Computed values

We ran DD-PBE0 on HSE06 geometries on Os on Hf's site in monoclinic HfO2 [P21/c] (charge +3, spin 1/2, about C1 symmetry, nucleus: O with 1 Os at 1.84 Å and 2 Hf at 2.31 Å, 1.84 Å from the atom with the most spin) and found that its isotropic ¹⁷O hyperfine constant A<sub>iso</sub> is -7.82 MHz, its electron–nuclear dipolar coupling constant T for ¹⁷O (A∥ = A<sub>iso</sub> + 2T) is -18.7 MHz, its ¹⁷O NQCC is -5.85 MHz and its Voronoi spin population of the atom is 0.105 electrons.
When a defect pair of La incorporated on the Zr sublattice and Si incorporated on the Hf sublattice in HZO (HfZrO<sub>4</sub>) [#7] (polar orthorhombic phase, Hf and Zr in alternate (001) planes, charge 0, spin 1/2, about C1 symmetry, nucleus: O with 1 Hf at 1.99 Å, 1 Zr at 2.05 Å and 1 O at 2.19 Å, with the most spin) is calculated with DD-PBE0 on HSE06 geometries (remark: a lower, rearranged state exists), the isotropic ¹⁷O hyperfine constant A<sub>iso</sub> is -40.1 MHz, the electron–nuclear dipolar coupling constant T for ¹⁷O (A∥ = A<sub>iso</sub> + 2T) is -93.5 MHz, the ¹⁷O NQCC is -9.89 MHz and the Voronoi spin population of the atom is 0.586 electrons.
We ran DD-PBE0 on HSE06 geometries on a defect pair of Nb incorporated on the Zr sublattice and Sr incorporated on the Zr sublattice in monoclinic zirconia [#14] (charge -2, spin 1/2, about C1 symmetry, nucleus: O with 3 Zr at 2.07 to 2.34 Å and 1 Nb at 2.29 Å, 2.29 Å from the atom with the most spin) and found that its isotropic ¹⁷O hyperfine constant A<sub>iso</sub> is -0.71 MHz, its electron–nuclear dipolar coupling constant T for ¹⁷O (A∥ = A<sub>iso</sub> + 2T) is -2.92 MHz and its Voronoi spin population of the atom is 0.028 electrons.
We ran DD-PBE0 on HSE06 geometries on a defect pair of C incorporated on the O sublattice and Y incorporated on the Al sublattice in α-alumina [#167] (charge +3, spin 1/2, about C1 symmetry, nucleus: O with 3 Al at 1.81 to 1.92 Å and 1 Y at 2.48 Å, 2.6 Å from the atom with the most spin) and found that its isotropic ¹⁷O hyperfine constant A<sub>iso</sub> is -8.08 MHz, its electron–nuclear dipolar coupling constant T for ¹⁷O (A∥ = A<sub>iso</sub> + 2T) is -3.73 MHz, its ¹⁷O NQCC is 2.63 MHz and its Voronoi spin population of the atom is 0.023 electrons.
When a defect pair of Ge incorporated on the Y sublattice and a vacant O site in cubic yttrium oxide [#206] (charge -2, spin 1/2, on the Y site with 6 O at a mean 2.28 Å, about C1 symmetry, nucleus: O with 4 Y at 2.27 to 2.36 Å, 3.7 Å from the atom with the most spin) is calculated with r2SCAN on HSE06 geometries (remark: in a test radical the isotropic part was over 25% off the all-electron value), the isotropic ¹⁷O hyperfine constant A<sub>iso</sub> is -9.62 MHz and the electron–nuclear dipolar coupling constant T for ¹⁷O (A∥ = A<sub>iso</sub> + 2T) is -3.09 MHz.
We ran DD-PBE0 on HSE06 geometries on Ru incorporated on the Ti sublattice in rutile titanium dioxide [#136] (charge 0, spin 1, about D2h symmetry, nucleus: O with 1 Ru at 1.95 Å and 2 Ti at 1.99 Å, 1.95 Å from the atom with the most spin, mean of 2 alike) and found that its isotropic ¹⁷O hyperfine constant A<sub>iso</sub> is -0.34 MHz, its electron–nuclear dipolar coupling constant T for ¹⁷O (A∥ = A<sub>iso</sub> + 2T) is 4.47 MHz, its ¹⁷O NQCC is -3.37 MHz and its Voronoi spin population of the atom is 0.112 electrons.
When Mg incorporated on the Ge sublattice in α-quartz germanium dioxide (charge +1, spin 3/2, about C2 symmetry, nucleus: O with 1 Ge at 1.82 Å and 1 Mg at 1.97 Å, with the most spin, mean of 2 alike) is calculated with DD-PBE0 on HSE06 geometries (remark: a lower, rearranged state exists; the ground state is unsure), the isotropic ¹⁷O hyperfine constant A<sub>iso</sub> is -17.0 MHz, the electron–nuclear dipolar coupling constant T for ¹⁷O (A∥ = A<sub>iso</sub> + 2T) is -45.6 MHz, the ¹⁷O NQCC is -15.2 MHz and the Voronoi spin population of the atom is 0.944 electrons.
We ran PBEsol on HSE06 geometries on Zr on In's site next to interstitial O in bixbyite In2O3 [Ia-3] (charge 0, spin 1/2, on the In site with 6 O at a mean 2.19 Å, about C1 symmetry, nucleus: O with 1 Zr at 2.01 Å, 1 O at 2.09 Å and 1 In at 2.10 Å, part of the defect and with the most spin) (remark: this charge is never the stable one) and found that its isotropic ¹⁷O hyperfine constant A<sub>iso</sub> is -32.2 MHz, its electron–nuclear dipolar coupling constant T for ¹⁷O (A∥ = A<sub>iso</sub> + 2T) is -78.0 MHz, its ¹⁷O NQCC is -7.64 MHz and its Voronoi spin population of the atom is 0.499 electrons.
When Os incorporated on the Mg sublattice in magnesium oxide (MgO) (charge +2, spin 1, about D4h symmetry, nucleus: O with 1 Os at 2.05 Å and 5 Mg at 2.14 to 2.21 Å, 2.05 Å from the atom with the most spin, mean of 4 alike) is calculated with r2SCAN on HSE06 geometries (remark: in a test radical the isotropic part was over 25% off the all-electron value), the isotropic ¹⁷O hyperfine constant A<sub>iso</sub> is -3.72 MHz and the electron–nuclear dipolar coupling constant T for ¹⁷O (A∥ = A<sub>iso</sub> + 2T) is -4.49 MHz.
When K on Ga's site in beta-Ga2O3 [C2/m] (charge +2, spin 2, on the Ga site with 4 O at a mean 1.84 Å, about C1 symmetry, nucleus: O with 3 Ga at 1.86 to 2.01 Å, 5.29 Å from the atom with the most spin) is calculated with r2SCAN on HSE06 geometries (remark: a lower, rearranged state exists; the ground state is unsure; in a test radical the isotropic part was over 25% off the all-electron value), the isotropic ¹⁷O hyperfine constant A<sub>iso</sub> is -16.0 MHz and the electron–nuclear dipolar coupling constant T for ¹⁷O (A∥ = A<sub>iso</sub> + 2T) is -15.1 MHz.
When a defect pair of a vacant O site and H in an interstitial position in zircon-type ZrSiO<sub>4</sub> (charge -2, spin 1/2, about C1 symmetry, nucleus: O with 1 Si at 1.62 Å and 2 Zr at 2.10 to 2.29 Å, 2.29 Å from the atom with the most spin) is calculated with DFT-HSE06, the isotropic ¹⁷O hyperfine constant A<sub>iso</sub> is -3.85 MHz, the electron–nuclear dipolar coupling constant T for ¹⁷O (A∥ = A<sub>iso</sub> + 2T) is -3.34 MHz, the ¹⁷O NQCC is -3.21 MHz, the η<sub>Q</sub> is 0.73, the Voronoi spin population of the atom is 0.033 electrons and the p-orbital spin population in the atom's PAW sphere is 0.011 electrons.
We ran PBEsol on HSE06 geometries on a defect pair of B incorporated on the Si sublattice and P incorporated on the Si sublattice in sinoite (disilicon dinitride oxide) (charge +1, spin 1/2, about C1 symmetry, nucleus: O with 2 Si at 1.61 to 1.65 Å, 2.69 Å from the atom with the most spin) (remark: not fully relaxed) and found that its isotropic ¹⁷O hyperfine constant A<sub>iso</sub> is -8.02 MHz, its electron–nuclear dipolar coupling constant T for ¹⁷O (A∥ = A<sub>iso</sub> + 2T) is -4.62 MHz, its ¹⁷O NQCC is -4.83 MHz and its Voronoi spin population of the atom is 0.027 electrons.
When Re incorporated on the Zn sublattice in zinc oxide (ZnO) (charge +3, spin 1, about C3v symmetry, nucleus: O with 4 Zn at 1.90 to 2.00 Å, 4.36 Å from the atom with the most spin, mean of 6 alike) is calculated with r2SCAN on HSE06 geometries (remark: in a test radical the isotropic part was over 25% off the all-electron value), the isotropic ¹⁷O hyperfine constant A<sub>iso</sub> is -1.48 MHz and the electron–nuclear dipolar coupling constant T for ¹⁷O (A∥ = A<sub>iso</sub> + 2T) is -0.40 MHz.
We ran PBEsol on HSE06 geometries on a defect pair of Zr incorporated on the Si sublattice and Cu in an interstitial position in α-quartz silica (charge +2, spin 1/2, about C1 symmetry, nucleus: O with 1 Si at 1.65 Å, 1 Zr at 2.03 Å and 1 Cu at 2.05 Å, 2.05 Å from the atom with the most spin) and found that its isotropic ¹⁷O hyperfine constant A<sub>iso</sub> is -36.3 MHz, its electron–nuclear dipolar coupling constant T for ¹⁷O (A∥ = A<sub>iso</sub> + 2T) is -15.2 MHz, its ¹⁷O NQCC is 3.80 MHz and its Voronoi spin population of the atom is 0.090 electrons.
We ran PBEsol on HSE06 geometries on a defect pair of Al incorporated on the Si sublattice and H in an interstitial position in hafnon (hafnium silicate) (charge +1, spin 1/2, about C1 symmetry, nucleus: O with 1 Si at 1.64 Å and 2 Hf at 2.17 to 2.31 Å, 2.77 Å from the atom with the most spin) and found that its isotropic ¹⁷O hyperfine constant A<sub>iso</sub> is -2.80 MHz, its electron–nuclear dipolar coupling constant T for ¹⁷O (A∥ = A<sub>iso</sub> + 2T) is -5.26 MHz, its ¹⁷O NQCC is -2.16 MHz and its Voronoi spin population of the atom is 0.032 electrons.